First-principles data

Task: estimate the WC result for TiTa5Pt2 in P-4m2 (remark: doubtful: it includes the strain energy of another functional's geometry).
Answer: formation energy -0.48 eV/atom

Task: estimate the optB86b-vdW result for Zr2TeS in Pmc21.
Answer: formation energy -1.20 eV/atom